Crystal  Symmetry  Case  observed  Method  Calculated E_g [eV]
TiPt5  Cmmm  (100) surface, 5.8 Å film  -  HISS  0.00
Sc6S5  #12  -  -  HISS  0.00
Al5As4Sb  #44  -  -  DFT-PBEsol  0.81
Al3Ag  #129  (110)-oriented surface, 6.1 Å thick  -  r2SCAN+SOC  0.00
UB12  #225  (001)-oriented surface, 3.7 Å thick  bulk UB12 (cubic UB12 type, Fm-3m): band gap = 0 eV (a metal, no gap)  HISS  0.00
Ga3PtRu2  #123  (101)-oriented surface, 8.6 Å thick  -  WC  0.00
AuBa2P  #166  (11-20)-oriented surface, 18.5 Å thick  -  HSEsol+SOC  0.85
CaSr3S4  #123  -  -  HISS  3.89
Pt2Pd  I4/mmm  (110) surface, 3.9 Å film  -  DFT-PBEsol  0.00
AlGa2B2As5  #8  (010)-oriented surface, 3.7 Å thick  -  DFT-HSE06  2.07
Mo2WNb  #71  (100)-oriented surface, 11.1 Å thick  -  DFT-HSE06  0.00
LaCrCl3F3  Fmm2  -  -  DFT-HSE06  3.68
Ga3Ni2Co  #123  -  -  HSEsol  0.00
Co2BaO3  #10  -  -  r2SCAN+rVV10  0.00
OsLaGe3  #107  (100)-oriented surface, 17.7 Å thick  -  DFT-HSE06  0.00
Ni3Sr2  #64  (110)-oriented surface, 6.7 Å thick  -  rev-vdW-DF2  0.00
AgAuAl2  P-1  -  -  DFT-r2SCAN  0.00
SiGe2N4  P21/m  (010) surface, 7.6 Å film  -  SCAN  1.20
Al4InAsSb4  #44  -  -  r2SCANh  1.75
Mn5Ge  -  (100) slab, ca. 7 Å thick, outermost manganese exchanged for copper  -  DFT-HSE06  0.00
GaInCu2Se4  #82  -  -  DFT-HSE06  2.36
Ni4LaGe2  #140  (101)-oriented surface, 7.8 Å thick  -  DFT-HSE06  0.00
BiAs3S6  #11  free-standing 2D crystal, 1 layer thick  -  HSE12  1.66
Hg3ZnTe4  R3m  (11-20) surface, 4.5 Å film  -  PBEsol+D3  1.89